formula, system, method, remark, result
gas-phase reaction Nb(NEt2)5 → NbH(NEt2)4 + EtN=CHMe, -, PBE0-D3(BJ), not checked against measurements, single-step barrier height in enthalpy at 298 K 143.4 kJ mol⁻¹; single-step entropy of the transition state relative to the reactants at 298 K and 1 bar -3 J/(mol K)
gas-phase reaction MoOBr3 + SiH4 → Mo(O)HBr2 + SiH3Br, -, ωB97M-V//PBE0-D3(BJ), not checked against measurements, "ΔH‡ (298 K), one step, relative to separated reactants 52.4 kJ mol⁻¹; ΔG^‡ at 298 K, 1 bar for one step, referenced to isolated reactants 98 kJ mol⁻¹; ΔG^‡ at 500 K, 1 bar for one step, referenced to isolated reactants 129 kJ mol⁻¹; ΔG^‡ at 700 K, 1 bar for one step, referenced to isolated reactants 160 kJ mol⁻¹"
gas-phase reaction Sb(OMe)3 + H2O → Sb(OH)(OMe)2 + MeOH, -, ωB97M-V//PBE0-D3(BJ), not checked against measurements; the barrier from the reactants' complex may be much higher, "ΔH‡ (298 K), one step, relative to separated reactants 36.3 kJ mol⁻¹; ΔG^‡ at 298 K, 1 bar for one step, referenced to isolated reactants 85 kJ mol⁻¹; ΔG^‡ at 500 K, 1 bar for one step, referenced to isolated reactants 118 kJ mol⁻¹; ΔG^‡ at 700 K, 1 bar for one step, referenced to isolated reactants 150 kJ mol⁻¹"
gas-phase reaction LaCp3 + NH3 → LaCp2(NH2) + CpH, -, PBE0-D3(BJ), not checked against measurements; the saddle lies below the separated products; the barrier from the reactants' complex may be much higher, "ΔH‡ (298 K), one step, relative to separated reactants 82.8 kJ mol⁻¹; ΔS‡ (298 K, 1 bar), one step, relative to separated reactants -133 J/(mol K)"
the gas-phase reaction BH2(OtBu) → BH2(OH) + Me2C=CH2, -, ωB97M(2)//PBE0-D3(BJ), not checked against measurements, single-step barrier height in enthalpy at 298 K 236.1 kJ mol⁻¹
gas-phase reaction Hf(NHMe)(OMe)3 → HfH(OMe)3 + HN=CH2, -, CCSD(T)//PBE0-D3(BJ), not checked against measurements; the saddle lies below the separated products, single-step barrier height in enthalpy at 298 K 180.4 kJ mol⁻¹
gas-phase reaction SiMe3(StBu) → SiMe3(SH) + Me2C=CH2, -, r2SCAN-D4//PBE0-D3(BJ), not checked against measurements, single-step barrier height in enthalpy at 298 K 197.2 kJ mol⁻¹
gas-phase reaction Mo(iPrCp)2H2 + NH3 → Mo(iPrCp)2H(NH2) + H2, -, ωB97M(2)//PBE0-D3(BJ), not checked against measurements; the barrier from the reactants' complex may be much higher, "ΔH‡ (298 K), one step, relative to separated reactants 267.1 kJ mol⁻¹"
gas-phase reaction Si(CH3)3(NHSi(CH3)3) + Si(OH)(NH2)3 → Si(CH3)3(OSi(NH2)3) + Si(CH3)3(NH2), second reactant: a molecular model of a silanol on nitride; surface modeled: silicon nitride, PW6B95-D3(BJ)//ωB97X-D3(BJ), not checked against measurements, "enthalpy of activation at 298 K (singlet pathway, from separated reactants) 83.2 kJ mol⁻¹"
protolytic elimination of HBr from NbBr5 + HCl to form NbBr4Cl in the gas phase, -, PBE0-D3(BJ)//ωB97X-D3(BJ), the same calculation in ωB97M-V missed its lab check on activation energies, "enthalpy of activation at 298 K (singlet pathway, from separated reactants) 9.6 kJ mol⁻¹"
gas-phase abstraction Rh(C2H4)2(acac) + CH3 → Rh(CH3C(O)CHC(CH2)O)(C2H4)2 + CH4, acac: acetylacetonate, ωB97M-V//ωB97X-D3(BJ), this method missed its lab check on activation energies, enthalpic barrier at 298 K from infinitely separated reactants along the doublet reaction path 40.4 kJ mol⁻¹
gas-phase reaction GeEt4 + HF → GeEt3F + C2H6, -, CCSD(T)//PBE0-D3(BJ), not checked against measurements; the barrier from the reactants' complex may be much higher, "ΔH‡ (298 K), one step, relative to separated reactants 157.6 kJ mol⁻¹"
the gas-phase protolysis Ni(CH2CHCH2)Cp + N2H4 → Ni(CH2CHCH2)(NH2NH) + CpH, -, r2SCAN-D4//ωB97X-D3(BJ), the same calculation in ωB97M-V missed its lab check on activation energies, "enthalpy of activation at 298 K (singlet pathway, from separated reactants) 82.0 kJ mol⁻¹"
the gas-phase reaction Ti(OtBu)4 + NH3 → Ti(NH2)(OtBu)3 + tBuOH, -, ωB97M-V//PBE0-D3(BJ), not checked against measurements; the saddle lies below the separated products; the barrier from the reactants' complex may be much higher, "ΔH‡ (298 K), one step, relative to separated reactants 64.3 kJ mol⁻¹; ΔG^‡ at 298 K, 1 bar for one step, referenced to isolated reactants 117 kJ mol⁻¹; ΔG^‡ at 500 K, 1 bar for one step, referenced to isolated reactants 152 kJ mol⁻¹; ΔG^‡ at 700 K, 1 bar for one step, referenced to isolated reactants 186 kJ mol⁻¹"
protolytic elimination of CH4 from AlH(CH3)2 + HI to form AlH(CH3)I in the gas phase, -, PW6B95-D3(BJ)//ωB97X-D3(BJ), the same calculation in ωB97M-V missed its lab check on activation energies, "enthalpy of activation at 298 K (singlet pathway, from separated reactants) -1.5 kJ mol⁻¹"
the gas-phase reaction Al(NEtMe)3 + H2S → Al(NEtMe)2(SH) + HNEtMe, -, r2SCAN-D4//PBE0-D3(BJ), not checked against measurements; the reactants first form a complex; the barrier from the reactants' complex may be much higher, "ΔH‡ (298 K), one step, relative to separated reactants -27.4 kJ mol⁻¹"
gas-phase reaction AlH(CH3)2 → Al(CH2)(CH3) + H2, -, PBE0-D3(BJ), the same calculation in ωB97M-V missed its lab check on main-group barriers, "activation enthalpy of an individual reaction step at 298 K 280.9 kJ mol⁻¹; entropy change on activation at 298 K and 1 bar, one step -9 J/(mol K)"
oxidative addition reaction Pt(CH3)2 + CH3OH → PtH(CH3O)(CH3)2 in the gas phase, -, PW6B95-D3(BJ)//ωB97X-D3(BJ), the same calculation in ωB97M-V missed its lab check on activation energies, "enthalpy of activation at 298 K (singlet pathway, from separated reactants) 73.6 kJ mol⁻¹"
oxidative addition reaction RhCl(PF3) + CH4 → RhH(CH3)Cl(PF3) in the gas phase, -, CCSD(T)//ωB97X-D3(BJ), "the same calculation in ωB97M-V missed its lab check on activation energies; its basis overbinds saddles with such heavy atoms, so the barrier is probably too low", ΔH‡(298 K) relative to separated reactants on the triplet surface 88.4 kJ mol⁻¹
homogeneous gas reaction AlF3 + SiCl3 → AlF2 + SiCl3F (abstraction route), -, CCSD(T)//ωB97X-D3(BJ), the same calculation in ωB97M-V missed its lab check on activation energies; a lower saddle may exist, enthalpic barrier at 298 K from infinitely separated reactants along the doublet reaction path 26.0 kJ mol⁻¹
gas-phase reaction AlH2Br → AlH + HBr, -, r2SCAN+rVV10//PBE0-D3(BJ), the same calculation in ωB97M-V missed its lab check on main-group barriers; the saddle lies below the separated products, activation enthalpy of an individual reaction step at 298 K 263.5 kJ mol⁻¹
homogeneous gas reaction ZnCl2 + SiCl3 → ZnCl + SiCl4 (abstraction route), -, r2SCAN-D4//ωB97X-D3(BJ), the same calculation in ωB97M-V missed its lab check on activation energies, enthalpic barrier at 298 K from infinitely separated reactants along the doublet reaction path 6.7 kJ mol⁻¹
the gas-phase reaction CoCp2 + Si(NH2)4 → Co(NHSi(NH2)3)Cp + CpH, second reactant: a molecular model of an amino group; surface modeled: silicon nitride, r2SCAN-D4//ωB97X-D3(BJ), "not checked against measurements; the saddle lies below the separated products; another of the model's groups binds in the highest saddle, which may lie too low", transition-state enthalpy relative to the free reactants at 298 K for the quartet pathway 115.3 kJ mol⁻¹
the gas-phase protolysis ZrCl4 + N2H4 → Zr(NH2NH)Cl3 + HCl, -, r2SCAN-D4//ωB97X-D3(BJ), the same calculation in ωB97M-V missed its lab check on activation energies; the saddle lies below the separated products, "enthalpy of activation at 298 K (singlet pathway, from separated reactants) 16.0 kJ mol⁻¹"